Simulation summary

Hg3(BO3)2 (R-3c, #167) / r2SCAN and r2SCAN+rVV10 / ε(0): 7.5
plumboselite (Pb3O2(SeO3)) / r2SCAN and r2SCAN+rVV10 / ε(0): 19.5